DFT results

With PBEsol on rescaled r2SCAN geometries, we obtain for Br_i in orthorhombic TiSi2 (titanium disilicide) (Cmcm, orthorhombic) (Br_Si plus the kicked-out Si atom, p_HBr = p_H2 = 1 bar, competing compounds not considered) (remark: not checked against measurements; the lowest interstitial has a host atom off its site, which may take a high barrier to reach) a log₁₀ solubility of Br (Br/host atomic ratio) at 100 °C of -109.8, a log₁₀ solubility of Br (Br/host atomic ratio) at 400 °C of -63.1 and a log₁₀ solubility of Br (Br/host atomic ratio) at 800 °C of -41.4.

Calculations on interstitial Br in IrAl (Pm-3m) (under 1 bar of Br2, if no compound forms) with PBEsol on rescaled r2SCAN geometries (remark: not checked against measurements; the real crystal is probably full of vacancies, unlike this ideal one; the small cell strains the interstitial, raising its energy) yield a log₁₀ solubility of Br (Br/host atomic ratio) at 100 °C of -141.3, a log₁₀ solubility of Br (Br/host atomic ratio) at 400 °C of -80.2 and a log₁₀ solubility of Br (Br/host atomic ratio) at 800 °C of -51.8.

Calculations on Br_i in cubic Mo3Si (trimolybdenum silicide) (Pm-3n, cubic) (HBr/H2 atmosphere at 1 bar per gas, in the absence of compound formation) with r2SCAN+rVV10 on rescaled r2SCAN geometries (remark: not checked against measurements; the small cell strains the interstitial, raising its energy) yield a log₁₀ solubility of Br (Br/host atomic ratio) at 100 °C of -147.7, a log₁₀ solubility of Br (Br/host atomic ratio) at 400 °C of -84.3 and a log₁₀ solubility of Br (Br/host atomic ratio) at 800 °C of -54.8.